Calculated properties

V4Mn5Os (#65) / DFT (r2SCAN) (remark: doubtful) / net magnetic moment: 0.9 μB per atom
NbV3Au2 (#2) / r2SCAN+D3(BJ)-ATM+SOC / density of states within about 0.4 eV of the Fermi level: 0.925 states/eV per atom
TaIr5 (Cmmm), +0.75% biaxial strain in the (001) plane / hybrid DFT (HSE06) (remark: without LO-TO splitting) / highest zone-center phonon frequency: 214 cm⁻¹
Fe5Ni (#123), ε_[001] = +1.5%, uniaxial / SCAN+rVV10 (remark: not the ground state) / density of states within about 0.2 eV of the Fermi level: 0.671 states/eV per atom / spin polarisation near the Fermi level: -59.35 % / largest spin moment on one atom: 2.812 μB
B19 TiPt, ε_[001] = +3%, uniaxial / DFT (r2SCAN) / density of states within about 0.2 eV of the Fermi level: 0.866 states/eV per atom / mean Fermi velocity: 3.664 10⁵ m/s / energy relative to the unstrained cell: 10.71 meV/atom / uniaxial stress, positive in tension: 7.038 GPa
MgHgZn2S4 (#160), ε_biax = -1.2% in the (0001) plane / hybrid DFT (HSE06) / volume: 22 Å³ per atom
TaCuGaAl (Pmmm) / N12 / lowest optical phonon at the zone centre (negative if imaginary): 123.8 cm⁻¹
Zr3PdPt2Zn3In3 (#44), P = 20 GPa / DFT-PBEsol / volume: 16 Å³ per atom